HSE run on rock-salt MgO, substitutional boron impurity at the magnesium site next to a substitutional titanium impurity at the magnesium site (B_Mg–Ti_Mg), charge +2, spin 1/2, about C1 symmetry, nucleus: Ti with 6 O at 1.97 to 2.15 Å, part of the defect and with the most spin (remark: transition-metal guests' couplings missed their lab check; the orbital term is left out, and may be large) finished: axial component of the ⁴⁷Ti hyperfine tensor, (A∥ − a_iso)/2 = 17.6 MHz
DD-PBE0 on HSE06 geometries run on 4H-SiC, substitutional arsenic impurity at the silicon site next to a substitutional titanium impurity at the silicon site (As_Si–Ti_Si), 4H polytype, charge 0, spin 1/2, on the hexagonal site of Si and the quasi-cubic site of Si, about Cs symmetry, nucleus: Ti with 4 C at 2.01 to 2.13 Å, part of the defect and with the most spin (remark: transition-metal guests' couplings missed their lab check; the orbital term is left out, and may be large) finished: axial component of the ⁴⁷Ti hyperfine tensor, (A∥ − a_iso)/2 = 11.7 MHz
PBEsol on HSE06 geometries run on HfZrO4 [Pc], Al on Zr's site next to Ti on Hf's site, polar orthorhombic phase, Hf and Zr in alternate (001) planes, charge -2, spin 1/2, about C1 symmetry, nucleus: Ti with 6 O at 2.02 to 2.20 Å, part of the defect and with the most spin (remark: transition-metal guests' couplings missed their lab check; the orbital term is left out, and may be large) finished: axial component of the ⁴⁷Ti hyperfine tensor, (A∥ − a_iso)/2 = 14.5 MHz